DFT results

- CsKOs2F12 in R-3m: r2SCAN highest spin moment of any atom 2.283 Bohr magnetons, mixing enthalpy with respect to R-3m CsOsF6 and R-3m KOsF6 4.000 meV per atom
- Ta3Sn in P4/mmm, Pb substituting for Sn, 1 in 8: r2SCAN+rVV10 ΔE_sub 1.15 eV
- FeRh2Al3 in P4/mmm: PBEsol+SOC electronic DOS in a window of about ±0.4 eV centered on the Fermi energy 0.554 states/eV per atom
- In3GaPAs3 in P3m1, Te dopant on an As site (next to 3 Ga and 1 In), substituted fraction x = 1/12: HSE06 calculated widest gap in the density of states around E_F 0.410 eV, calculated energy gap between occupied and unoccupied states 0.000 eV
- Cs2AgAuTe2(11-20) surface in P-6m2, t_film = 9.5 Å: HSE06 valence band maximum below the vacuum level 4.52 eV
- Y3Al4Ge2 in P31m, Ga dopant on a Ge site, substituted fraction x = 1/6: PBEsol ΔE_sub 0.33 eV
- Na2MnSiSe4 in P-4, neutral Mn on the Na site (site 3 of 3), cell size N_atoms = 32: r2SCAN calculated widest gap in the density of states around E_F 1.968 eV, calculated energy gap between occupied and unoccupied states 0.000 eV
- LaZnSi in Cmcm: rev-vdW-DF2 electronic DOS in a window of about ±0.4 eV centered on the Fermi energy 0.613 states/eV per atom
- ScBi2SbSe6, As dopant on a Se site (site 2 of 6) in a sheet, substituted fraction x = 1/24: r2SCAN (remark: doubtful) net magnetic moment of the simulation cell (spin only) 0.499 Bohr magnetons, highest spin moment of any atom 0.074 Bohr magnetons
- La2C2O in C2/c: LDA electronic DOS in a window of about ±0.2 eV centered on the Fermi energy 0.352 states/eV per atom
- Ti4GaAlN2 in P-6m2: PET-OMAD-S (machine-learned potential) compression modulus 147 GPa
- fcc silver(311) surface, t_film = 7.3 Å: PBEsol calculated electronic band gap 0.00 eV [lab value: bulk Ag (Fm-3m): band gap = 0 eV (a metal, no gap)]
- Sc3In2Al in P4/mmm, Cd dopant on an In site, substituted fraction x = 1/8: rVV10 (remark: doubtful: it includes the strain energy of another functional's geometry) ΔE_sub 0.20 eV
- V2S3 in R-3c: PBEsol atomic volume 15.0 Å³ per atom
- PtAu4(101) surface in I4/m, t_film = 3.4 Å: r2SCAN (remark: doubtful) electronic DOS in a window of about ±0.2 eV centered on the Fermi energy 0.388 states/eV per atom
- RuWO5(110) surface in Pmma, t_film = 4.0 Å: PBEsol calculated electronic band gap 0.00 eV
- Ti3Ru2(101) surface in P4/mmm, t_film = 9.0 Å: HSE06 (remark: doubtful: it includes the strain energy of another functional's geometry) E_surf 2.89 J m⁻²
- tungsten tetraboride (WB4) in P63/mmc, neutral H at an interstitial site, cell size N_atoms = 40: TPSS electronic DOS in a window of about ±0.4 eV centered on the Fermi energy 0.098 states/eV per atom
- niobium (Nb) in Cccm, (001) slab, t_film = 4.8 Å: HSE12s+SOC (remark: doubtful: it includes the strain energy of another functional's geometry) E_surf 2.28 J m⁻² [lab value: Nb (Im-3m): mean surface energy = 2.21 J/m² (at melting point, in vacuum, zero creep)]
- Ru4IrNiAl6 in P4mm, neutral Al vacancy defect (site 5 of 6), cell size N_atoms = 48: r2SCAN+SOC electronic DOS in a window of about ±0.4 eV centered on the Fermi energy 0.579 states/eV per atom
- Y2ZnAl in P4/mmm, neutral Y on the Al site, 32-atom simulation cell, with respect to the elemental phases: PBEsol ΔE_f 2.03 eV
- Cu4InSb in F-43m, neutral Cu on the In site, 24-atom simulation cell, with respect to the elemental phases: MACE-MPA-0 (machine-learned potential) ΔE_f 0.07 eV
- Fe2Pt5Ni5 in C2/m, neutral Ni vacancy defect (next to 4 Ni and 8 Pt), 36-atom simulation cell, with respect to the elemental phases: SOGGA (remark: doubtful: it includes the strain energy of another functional's geometry) ΔE_f 1.73 eV
- Y2IrNi in Fm-3m, Ca dopant on an Y site, substituted fraction x = 1/16: r2SCAN electronic DOS in a window of about ±0.4 eV centered on the Fermi energy 0.509 states/eV per atom